We ran DFT (r2SCAN) on a Ga atom (bonded to 5 O; 3.78 Å from the defect) at an O vacancy holding one H (charge +1; as H on metal; the missing O was bonded to 4 In; nearest metals In at 2.0 Å, In at 2.5 Å, In at 2.6 Å, In at 3.4 Å and In at 4.2 Å) in amorphous oxide with a metal composition of In:Ga:Zn = 10:1:1 (remark: such values missed their lab check; a learned potential made the glass) and found that its quadrupole coupling C_Q of ⁷¹Ga is 24.0 MHz and its field-gradient asymmetry η is 0.82. When the reaction Rh(CH2CHCHCH2)(Cp)* → Rh(CH2CHCCH2)(Cp)* + H* on Rh(211) precovered with 7.3 CO per nm² (1.78 nm² cell) is calculated with RPBE//rev-vdW-DF2, the activation barrier from the adsorbed reactant is 0.75 eV and the energy of the transition state relative to the gas-phase reactant is 0.77 eV. We ran r2SCAN-D4//ωB97X-D3(BJ) on an intermediate of the gas-phase ligand exchange TaCp(CO)4 + AlH3 → TaH(CO)4 + AlH2Cp (singlet, with both the old and the new bonds) (remark: not checked against measurements) and found that its enthalpy at 298 K relative to the separated reactants is 20.3 kJ/mol. When Al_ad on the S-terminated surface of free-standing monolayer MoSSe (Janus 2H) is calculated with rev-vdW-DF2, the most stable charge with Fermi level in mid gap is 1 e.